Simulation summary

At the DFT-PBEsol level, the band of the C-C stretch of CH3 bonded to C (mixed with the wag of CH2 bonded to C and Si; one mode per cell) at the reacting site after the step N-H* + Si(nPr)Cl3 → N-Si(nPr)Cl2* + HCl on β-Si3N4(0001) with NH2 and NH coverages of 6.0 and 6.0 nm⁻² (1.5 nm² cell) (remark: not checked against measurements; the product may have lower forms; rough, from few k-points) shows an infrared intensity (per cell, summed over both in-plane directions) of 13 km/mol. According to rev-vdW-DF2, the band of the skeletal bend at Hf bonded to seven O (mixed with the skeletal bend at Mo bonded to Cl and four O; 3 modes per cell) at the reacting site after the step O-H* + MoO2Cl2 → O-MoO2Cl* + HCl on hydroxylated (-111) surface of monoclinic HfO2 with 2.3 terminal OH/nm² and 2.3 bridging OH/nm² (1.3 nm² cell) (remark: not checked against measurements; the product may have lower forms; less sure, as it couples to atoms that were held) has an infrared intensity (per cell, field normal to the surface) of 35 km/mol. At the DFT-PBEsol level, the band of the antisymmetric Si-H stretch of SiH2 bonded to Ge and Si (one mode per cell) at the reacting site after the step Si2H6(g) → Si2H5* + H* (at the two atoms of one dimer (bare Si and bare Ge)) on otherwise H-terminated Si(001)-2×1 (2.4 nm² cell) (remark: not checked against measurements; the product may have lower forms; rough, from few k-points) shows an infrared intensity (per cell, summed over both in-plane directions) of 33 km/mol. At the rev-vdW-DF2 level, the band of the Si-O stretch of OH bonded to Si (mixed with the motion of the slab's own bonds; 3 modes per cell) at the reacting site before the step O-H* + SiH3(NiPr2) → O-SiH3* + HNiPr2 on amorphous SiO2 surface with 4.1 OH groups per nm² (1.5 nm² cell) (remark: not checked against measurements; one small patch, and a learned potential made the glass) shows an infrared intensity (per cell, field normal to the surface) of 170 km/mol.